Simulation summary

* Ta$_{2}$NbW$_{5}$ (Pmm2, no. 25), neutral V$_{W}$ (site 2 of 3), 32-atom cell, from the pure elements: SOGGA (remark: doubtful: it includes the strain energy of another functional's geometry) ΔE$_{f}$ 4.30 eV
* TiTaCo$_{2}$Al$_{4}$ (P4mm, no. 99), neutral V$_{Ti}$, 32-atom cell, from the pure elements: r2SCAN+rVV10 ΔE$_{f}$ 3.20 eV
* Fr2NiF6 (Fm-3m), neutral H interstitial, 36-atom cell, from the pure elements: rMS-RPBEl (remark: doubtful: it includes the strain energy of another functional's geometry) ΔE$_{f}$ 2.44 eV
* Fe$_{5}$Ga$_{3}$ (Cmmm, no. 65), neutral Fe$_{Ga}$ (next to 10 Fe and 2 Ga), 32-atom cell, Fe-rich: PET-OMat-S (machine-learned potential) ΔE$_{f}$ 0.18 eV
* CaMg$_{6}$VO$_{8}$ (P4/mmm, no. 123), neutral vanadium-on-Mg antisite defect (site 2 of 3), 32-atom cell, from the pure elements: r2SCAN+D3(BJ)-ATM ΔE$_{f}$ 1.71 eV
* Hf$_{4}$TaSe$_{10}$ (C2/m, no. 12), neutral Cu$_{i}$, 30-atom cell, from the pure elements: r2SCAN+rVV10 (remark: doubtful: the cells may differ in a second way, such as a distortion that only some of them made, so their differences needn't come from the stated change) ΔE$_{f}$ 0.42 eV
* InGa$_{3}$Al$_{2}$As$_{6}$ (P1, no. 1), neutral V$_{Al}$, 36-atom cell, from the pure elements: r²SCAN ΔE$_{f}$ 4.36 eV
* BaZn$_{2}$Al (R3m, no. 160), neutral V$_{Ba}$, 32-atom cell, from the pure elements: GGA-PBEsol ΔE$_{f}$ 2.22 eV
* SrTe$_{2}$ (Pnma, no. 62), neutral V$_{Te}$ (7-fold site), 24-atom cell, Sr-rich: r²SCAN (remark: doubtful: the cells may differ in a second way, such as a distortion that only some of them made, so their differences needn't come from the stated change) ΔE$_{f}$ -0.58 eV
* MgSc$_{4}$Ir$_{2}$Cu (R$\bar{3}$m, no. 166), neutral Cu$_{Mg}$, 32-atom cell, from the pure elements: HSE (remark: doubtful: it includes the strain energy of another functional's geometry) ΔE$_{f}$ -0.51 eV
* Ca$_{3}$Pt$_{2}$Rh$_{2}$Ge$_{4}$ (Immm, no. 71), neutral V$_{Ca}$ (12-fold site), 33-atom cell, from the pure elements: HSE (remark: doubtful: it includes the strain energy of another functional's geometry) ΔE$_{f}$ 3.50 eV
* Cs$_{2}$LiRhCl$_{6}$ (P$\bar{3}$m1, no. 164), neutral Li$_{Cl}$, 30-atom cell, from the pure elements: HSE ΔE$_{f}$ 1.26 eV